First-principles data

Within r²SCAN-D4//ωB97X-D3(BJ), electron-impact cracking of Cr(C2H4)(CO)5 gas to Cr(C2H4)(CO)4⁺ + CO + 2e⁻ (remark: not checked against measurements; the double hybrid and the other functionals disagree; a ground state's spin is unsure) is found to have a thermodynamic energy threshold E_thr at 0 K of 9.66 eV. Within CCSD(T)//ωB97X-D3(BJ), the gas-phase dissociative ionization e⁻ + VCl3(NMe2) → VCl2(NMe2) + Cl⁺ + 2 e⁻ (remark: not checked against measurements; some of this molecule's thresholds have a large triples correction; spin-contaminated) is found to have a thermodynamic energy threshold E_thr at 0 K of 16.44 eV. the gas-phase ion-pair formation e⁻ + GeMe3(NiPr2) → GeMe2(NiPr2)⁺ + CH3⁻ + e⁻ was studied in r²SCAN-D4//ωB97X-D3(BJ) (remark: not checked against measurements), where its thermodynamic energy threshold E_thr at 0 K equals 8.62 eV. Within CCSD(T)//ωB97X-D3(BJ), dissociative electron attachment to gas-phase Ru(CO)3(NH3) producing Ru(CO)2(NH3)⁻ and CO (remark: not checked against measurements; some of this molecule's thresholds have a large triples correction) is found to have a thermodynamic energy threshold E_thr at 0 K of 0.91 eV. Within PBE0-D3(BJ)//ωB97X-D3(BJ), the gas-phase dissociative ionization e⁻ + Zr(NMe2) → Zr + NMe2⁺ (rearranged) + 2 e⁻ (remark: not checked against measurements; a ground state's spin is unsure; an atom's spin-orbit lowering may be too small) is found to have a thermodynamic energy threshold E_thr at 0 K of 9.39 eV. Within PBE0-D3(BJ)//ωB97X-D3(BJ), the gas-phase ion-pair formation e⁻ + S(OH)(OtBu) → S(OH)⁻ + OtBu⁺ (rearranged) + e⁻ (remark: not checked against measurements) is found to have a thermodynamic energy threshold E_thr at 0 K of 7.13 eV. Within r²SCAN-D4//ωB97X-D3(BJ), the gas-phase dissociative ionization e⁻ + BBr3(NHMe2) → BBr3⁺ + HNMe2 + 2 e⁻ (remark: not checked against measurements) is found to have a thermodynamic energy threshold E_thr at 0 K of 11.51 eV. Within CCSD(T)//ωB97X-D3(BJ), the gas-phase dissociative ionization e⁻ + Y(NMe2)2(OH) → Y(NMe2)2⁺ + OH + 2 e⁻ (remark: not checked against measurements) is found to have a thermodynamic energy threshold E_thr at 0 K of 10.64 eV. Within PBE0-D3(BJ)//ωB97X-D3(BJ), the gas-phase dissociative electron attachment e⁻ + P(NEt2)2(OH) → P(NEt2)(OH) + NEt2⁻ (remark: not checked against measurements) is found to have a thermodynamic energy threshold E_thr at 0 K of 2.27 eV. Within ωB97M-V//ωB97X-D3(BJ), the gas-phase dissociative electron attachment e⁻ + Ni(OH)(dmap) → Ni(dmap) + OH⁻ (dmap: 1-dimethylamino-2-propoxo) (remark: not checked against measurements) is found to have a thermodynamic energy threshold E_thr at 0 K of 2.43 eV. Within PBE0-D3(BJ)//ωB97X-D3(BJ), the gas-phase dissociative electron attachment e⁻ + Sb(NEtMe)2(OH) → Sb(NEtMe)2⁻ + OH (remark: not checked against measurements) is found to have a thermodynamic energy threshold E_thr at 0 K of 2.48 eV. the gas-phase dissociative electron attachment e⁻ + FeCpEt(CO)2 → FeCp(CO)2 + C2H5⁻ was studied in ωB97M-V//ωB97X-D3(BJ) (remark: not checked against measurements), where its thermodynamic energy threshold E_thr at 0 K equals 1.92 eV.